Relaxed structures from a DFT study of the aqueous cleavage of the Si-N bond of Si(OH)2F-NHSiH3 (a cluster model of silicon nitride) by HO2⁻ (keeping its O-O bond); 3 further explicit waters

They can include metastable forms and fragments. Learned potentials proposed many of the starting structures.

The reactants' complex (1 F, 13 H, 1 N, 7 O and 2 Si atoms, charge -1, singlet), relaxed in B3LYP-D4 in a continuum of water:
24
pbc="F F F"
O 0.654 0.63 -0.214
Si -0.594 1.499 0.245
O -0.928 1.361 1.854
F -0.266 3.094 0.056
N -2.003 1.188 -0.678
Si -2.183 0.181 -2.073
O 1.379 0.16 2.85
O 2.338 0.377 1.79
O 0.6 -2.029 -0.217
O 0.827 -2.412 2.446
O 1.846 0.988 -2.579
H 1.744 0.485 0.976
H -0.184 0.968 2.368
H 1.14 0.868 -3.231
H -1.213 0.536 -3.142
H -1.978 -1.26 -1.767
H -3.562 0.364 -2.588
H 0.581 -1.028 -0.25
H -2.856 1.665 -0.38
H 1.196 -0.825 2.78
H 0.732 -2.361 1.457
H -0.241 -2.312 -0.605
H 1.392 0.864 -1.7
H 1.58 -3.001 2.601

The products' complex (1 F, 13 H, 1 N, 7 O and 2 Si atoms, charge -1, singlet), relaxed in B3LYP-D4 in a continuum of water:
24
pbc="F F F"
O -1.033 2.803 -1.174
Si -1.526 1.308 -0.585
O -1.983 0.134 -1.69
F -3.173 1.832 -0.506
N 1.512 -2.04 -1.388
Si 0.685 -2.584 0.056
O 0.777 0.575 -1.794
O 0.173 0.751 -0.489
O 0.228 0.436 3.084
O 2.023 1.72 1.249
O -1.547 1.015 1.08
H -1.771 3.402 -1.353
H -1.224 -0.342 -2.058
H 2.533 -2.056 -1.331
H 0.906 -4.027 0.352
H 1.193 -1.795 1.201
H -0.767 -2.371 -0.135
H -0.411 0.597 2.347
H 1.245 -2.528 -2.247
H 1.096 -0.376 -1.711
H 1.392 1.433 0.543
H 0.459 -0.502 3.006
H -2.386 1.266 1.494
H 1.6 1.348 2.049

An intermediate (1 F, 13 H, 1 N, 7 O and 2 Si atoms, charge -1, singlet), relaxed in B3LYP-D4 in a continuum of water:
24
pbc="F F F"
O 0.893 -1.129 0.708
Si 1.078 -0.28 -0.747
O 2.621 0.293 -1.089
F 1.43 -1.787 -1.575
N -0.268 -0.039 -1.815
Si -0.835 -1.117 -3.031
O 1.538 1.681 1.102
O 0.631 1.263 0.055
O -1.403 -0.678 2.16
O 0.265 1.08 3.459
O -1.935 1.715 0.804
H 1.089 -2.073 0.619
H 3.164 -0.354 -1.561
H -0.799 0.824 -1.713
H -1.242 -2.449 -2.51
H 0.135 -1.356 -4.133
H -2.043 -0.491 -3.637
H 1.058 1.433 1.936
H -0.62 -0.926 1.611
H -1.789 0.085 1.674
H 0.869 0.609 4.053
H -0.371 0.392 3.14
H -2.47 1.695 -0.003
H -0.998 1.609 0.493

An intermediate (1 F, 13 H, 1 N, 7 O and 2 Si atoms, charge -1, singlet), relaxed in B3LYP-D4 in a continuum of water:
24
pbc="F F F"
O 2.084 -0.588 0.854
Si 0.526 -1.168 0.602
O -0.427 -1.554 1.917
F 1.08 -2.768 0.409
N -0.104 0.666 0.768
Si -1.143 1.172 2.132
O -0.872 -0.164 -1.523
O -0.105 -1.279 -0.966
O 0.932 1.164 -2.857
O -3.347 -0.715 -0.794
O 2.939 1.435 -0.956
H 2.763 -1.279 0.825
H -0.425 -2.49 2.168
H -0.612 0.73 -0.163
H -2.438 0.477 2.038
H -1.355 2.633 1.978
H -0.45 0.919 3.411
H 1.21 0.612 -3.602
H 0.695 1.304 0.681
H 0.218 0.628 -2.377
H -3.721 -1.292 -1.475
H -2.41 -0.52 -1.106
H 2.716 0.734 -0.31
H 2.247 1.344 -1.654
